{"compound": "orthorhombic Fe14MoGe", "space_group": "Cmmm", "method": "DFT-r2SCAN", "magnetisation [T]": 2.11, "spin polarisation at Fermi level [%]": -28}
{"compound": "monoclinic CoBr3", "space_group": "C2/m", "method": "r²SCAN+U+rVV10", "magnetisation [T]": 0.23, "spin polarisation at Fermi level [%]": 98}
{"compound": "tetragonal Co8Sc", "space_group": "I4/mmm", "method": "DFT-r2SCAN", "magnetisation [T]": 1.44, "spin polarisation at Fermi level [%]": -53}
{"compound": "trigonal OsCoBiO6", "space_group": "P312", "method": "r²SCAN+U", "magnetisation [T]": 0.22, "spin polarisation at Fermi level [%]": 100}
{"compound": "triclinic C12H24MnN10O10", "space_group": "P-1", "method": "r²SCAN+rVV10", "magnetisation [T]": 0.12}
{"compound": "triclinic SnV2P4O14", "space_group": "P1", "method": "r²SCAN+U", "magnetisation [T]": 0.18}
{"compound": "tetragonal Mn2ZrSi2", "space_group": "I4/mmm", "method": "DFT-r2SCAN", "magnetisation [T]": 0.72, "spin polarisation at Fermi level [%]": -14}
{"compound": "tetragonal GaMnCu2S4", "space_group": "I-42m", "method": "DFT-r2SCAN", "magnetisation [T]": 0.31, "spin polarisation at Fermi level [%]": 100}